Q: What does PET-MAD-S 1.6 (machine-learned potential) give for Rb2Cs2Zn4AsP3 (Cm)?
A: The volume per atom is 27.6 A^3/atom.